First-principles data

## tetragonal TaFeRuAl (P4/nmm)
DFT (r2SCAN) results
net magnetic moment μ: 0.00 μB/atom

## tetragonal CdAl$_2$S$_4$ (cadmium thioaluminate) (I-42m)
r2SCAN+rVV10 results
net magnetic moment μ: 0.00 μB/atom

## trigonal BiCuSe$_2$ (P3m1)
r2SCAN+rVV10 results
net magnetic moment μ: 0.00 μB/atom

## Pb2CdS3 (P3m1)
r2SCAN+rVV10 results
net magnetic moment μ: 0.00 μB/atom

## cubic Ti$_4$Co$_4$SnSb$_3$ (P-43m)
DFT (r2SCAN) results
remark: the magnetic order is undecided
net magnetic moment μ: 0.04 μB/atom

## rhombohedral SrLa$_2$O$_4$ (R-3m)
r2SCAN+rVV10 results
net magnetic moment μ: 0.00 μB/atom

## orthorhombic CsLa$_3$SnTe$_3$ (Pmmn)
r2SCAN+rVV10 results
net magnetic moment μ: 0.00 μB/atom

## tetragonal BaZnSi (P4/nmm)
DFT (r2SCAN) results
net magnetic moment μ: 0.00 μB/atom

## Mn2Fe3Co4Pd9 (P4/mmm)
DFT (r2SCAN) results
remark: the magnetic order is undecided
net magnetic moment μ: 1.49 μB/atom

## orthorhombic Li$_4$Ba$_2$SrBi$_4$ (Immm)
r2SCAN+rVV10 results
net magnetic moment μ: 0.00 μB/atom

## triclinic LiGdMg$_2$(BF$_4$)$_8$ (P-1)
r2SCAN+rVV10 results
remark: the magnetic order is undecided
net magnetic moment μ: 0.16 μB/atom

## tetragonal Ba$_2$Pd$_3$PtTl$_2$In$_2$ (P-4m2)
DFT (r2SCAN) results
net magnetic moment μ: 0.00 μB/atom

## monoclinic AuP$_5$O$_{13}$ (Pc)
r2SCAN+rVV10 results
net magnetic moment μ: 0.00 μB/atom

## IrPt3Sb4 (P-3m1)
DFT (r2SCAN) results
net magnetic moment μ: 0.00 μB/atom

## tetragonal Ta$_2$Ir$_5$Pd (P4/mmm)
DFT (r2SCAN) results
net magnetic moment μ: 0.00 μB/atom

## LaTa3W3MoS14 (P63/m)
r2SCAN+rVV10 results
net magnetic moment μ: 0.00 μB/atom

## TlBa2ReO6 (R-3)
DFT (r2SCAN) results
net magnetic moment μ: 0.00 μB/atom

## tetragonal Rh$_2$ZnTe (P4/nmm)
DFT (r2SCAN) results
net magnetic moment μ: 0.00 μB/atom

## orthorhombic BaCaMgTe$_3$ (Cmcm)
r2SCAN+rVV10 results
net magnetic moment μ: 0.00 μB/atom

## cubic Mo$_{16}$Co$_{15}$Ga$_{16}$ (I-43m)
DFT (r2SCAN) results
net magnetic moment μ: 0.00 μB/atom

## tetragonal Mn$_{12}$Tl$_3$Al$_{14}$ (P4/mmm)
DFT (r2SCAN) results
net magnetic moment μ: 0.00 μB/atom

## monoclinic Li$_2$H$_4$TeO$_6$ (C2/c)
r2SCAN+rVV10 results
net magnetic moment μ: 0.00 μB/atom

## SiOS (C2)
DFT (r2SCAN) results
net magnetic moment μ: 0.00 μB/atom

## tetragonal ZnCl$_2$ (zinc chloride) (P4$_2$/mnm)
r2SCAN+rVV10 results
net magnetic moment μ: 0.00 μB/atom